Calculated properties

Hf₂AgCu (P4mm), (110)-oriented surface, 14.1-Å-thick slab / PBEsol / density of states N(E) averaged over approximately E_F ± 0.2 eV 0.647 states/eV per atom
BaSrPt₂Ga₂ (P3̄m1) / optB88-vdW / density of states N(E) averaged over approximately E_F ± 0.2 eV 0.568 states/eV per atom
PuRh₃ (Pm3̄m), (111)-oriented surface, 9.1-Å-thick slab / r2SCAN / density of states N(E) averaged over approximately E_F ± 0.2 eV 2.462 states/eV per atom
ScPdAu₄ (C2/m), (010)-oriented surface, 17.3-Å-thick slab / HSE06 / density of states N(E) averaged over approximately E_F ± 0.2 eV 0.341 states/eV per atom
Ni2InSn2, (100) film, about 9 Å thick ({100} on the underlying tetragonal axes) / HISS+SOC / density of states N(E) averaged over approximately E_F ± 0.2 eV 0.294 states/eV per atom
RuRh, (101̄1) surface slab, thickness ≈ 9 Å, indexed as {20-21} in the underlying hexagonal cell, Co substituted for the outermost Rh / r2SCAN / density of states N(E) averaged over approximately E_F ± 0.2 eV 1.052 states/eV per atom / spin polarization P close to the Fermi level -4.67 % / largest local magnetic moment (spin contribution) 2.174 μ_B
NiCuIn₄ (P4/mmm) / HSE06 / density of states N(E) averaged over approximately E_F ± 0.2 eV 0.287 states/eV per atom
Hf₄SnC₂Se (P6̄m2), (112̄0)-oriented surface, 8.4-Å-thick slab / r2SCAN / density of states N(E) averaged over approximately E_F ± 0.2 eV 0.412 states/eV per atom
TaNi5 (Cmmm), (100) surface, 5.4 Å film / vdW-DF3-opt1 / density of states N(E) averaged over approximately E_F ± 0.2 eV 1.119 states/eV per atom
Sr₃Pd₂Sn₃ (C2/m), (010)-oriented surface, 9.3-Å-thick slab / HSE06 / density of states N(E) averaged over approximately E_F ± 0.2 eV 0.537 states/eV per atom
Ag₄CuIn₃ (P3m1) / LDA / density of states N(E) averaged over approximately E_F ± 0.2 eV 0.318 states/eV per atom
YCoSn (Pnma), (100) surface, 14.4 Å film / PBEsol / density of states N(E) averaged over approximately E_F ± 0.2 eV 0.757 states/eV per atom
LaZrPd2, (110) film, about 7 Å thick (on the ordered crystal's own axes), with Lu for the outermost La / SCAN+rVV10 (remark: doubtful) / density of states N(E) averaged over approximately E_F ± 0.2 eV 0.696 states/eV per atom
PdAgZn2 (Fm-3m), (110) surface, 10.8 Å film / rev-vdW-DF2 / density of states N(E) averaged over approximately E_F ± 0.2 eV 0.339 states/eV per atom
IrNiSe₄ (C2/m), 2D sheet, layer count 1 / r2SCAN+rVV10 / density of states N(E) averaged over approximately E_F ± 0.2 eV 0.512 states/eV per atom
Ga4N2PAs (Cm) / MS-B86bl / density of states N(E) averaged over approximately E_F ± 0.2 eV 0.096 states/eV per atom
Sr₃Cu₂O₅ (Immm) / HSE06 / density of states N(E) averaged over approximately E_F ± 0.2 eV 0.156 states/eV per atom
Hf₂VC₃ (I4/mmm) / LDA / density of states N(E) averaged over approximately E_F ± 0.2 eV 0.390 states/eV per atom
YS, (001) film, about 11 Å thick, with Lu for the outermost Y / PBEsol / density of states N(E) averaged over approximately E_F ± 0.2 eV 0.529 states/eV per atom
Ta2SnSe4 (Imm2), (100) surface, 8.5 Å film / r2SCAN / density of states N(E) averaged over approximately E_F ± 0.2 eV 0.374 states/eV per atom
CuSnSb (P3m1), (112̄0)-oriented surface, 4.0-Å-thick slab / LDA (remark: doubtful) / density of states N(E) averaged over approximately E_F ± 0.2 eV 0.544 states/eV per atom
PrCoGe (P4/nmm) / PBEsol / density of states N(E) averaged over approximately E_F ± 0.2 eV 2.408 states/eV per atom / largest local magnetic moment (spin contribution) 1.959 μ_B
NiHfAs₂, (001) surface slab, ca. 13 Å thick, in the ordered crystal's own setting, outermost As sites occupied by Bi / SCAN+rVV10 / density of states N(E) averaged over approximately E_F ± 0.2 eV 0.389 states/eV per atom
Mo₂AsS₂ (P2₁/m), (010)-oriented surface, 4.7-Å-thick slab / PBEsol / density of states N(E) averaged over approximately E_F ± 0.2 eV 0.587 states/eV per atom